Simulation summary

Crystal; Space group; Functional; Formation enthalpy [eV atom⁻¹]
Ce2HfO6; I4/mmm; DFT (PBEsol); -3.53